First-principles data

PBEsol+D3(BJ) run on ordered Ga0.5Al0.5N in Cm, Cm-type order, 56% pairs of dissimilar atoms (remark: doubtful: it includes the strain energy of another functional's geometry) finished: relative energy taking the Cm atomic ordering with 50% unlike-species pairs as zero = -1.292 meV per atom
optB88-vdW run on InGa2N3 in P3m1 (remark: doubtful: it includes the strain energy of another functional's geometry) finished: relative energy taking the Cm atomic ordering with 50% unlike-species pairs as zero = 25.08 meV per atom
MACE-MPA-0+D3(BJ) (machine-learned potential) run on W4S5Se3 in Cm, Cm order with 40% unlike pairs finished: relative energy taking the Cm atomic ordering with 50% unlike-species pairs as zero = 0.649 meV per atom
GGA-PBE run on ordered WS0.75Se1.25 in Cm, Cm-type order, 40% pairs of dissimilar atoms (remark: doubtful: it includes the strain energy of another functional's geometry) finished: relative energy taking the Cm atomic ordering with 50% unlike-species pairs as zero = 3.276 meV per atom
GGA-PBEsol run on ordered Ga0.625Al0.375N in P1 finished: relative energy taking the Cm atomic ordering with 50% unlike-species pairs as zero = -1.128 meV per atom
rSCAN run on In3P2As in Cm, Cm-type order, 39% pairs of dissimilar atoms (remark: doubtful: it includes the strain energy of another functional's geometry) finished: relative energy taking the Cm atomic ordering with 50% unlike-species pairs as zero = 1.464 meV per atom
revTPSS run on ordered Sn0.1875Si0.3125Ge0.5 in Cm, Cm-type order, 29% pairs of dissimilar atoms (remark: doubtful: it includes the strain energy of another functional's geometry) finished: relative energy taking the Cm atomic ordering with 50% unlike-species pairs as zero = 8.101 meV per atom
r²SCAN run on ordered In0.5Ga0.5P0.625As0.375 in P1 (remark: doubtful: it includes the strain energy of another functional's geometry) finished: relative energy taking the Cm atomic ordering with 50% unlike-species pairs as zero = -1.940 meV per atom
HSE03 run on GaAl2N3 in Cm, Cm-type order, 44% pairs of dissimilar atoms (remark: doubtful: it includes the strain energy of another functional's geometry) finished: relative energy taking the Cm atomic ordering with 50% unlike-species pairs as zero = 0.876 meV per atom
PBE+D3(BJ) run on Ga2AlAs3 in Cm (remark: doubtful: it includes the strain energy of another functional's geometry) finished: relative energy taking the Cm atomic ordering with 50% unlike-species pairs as zero = -0.911 meV per atom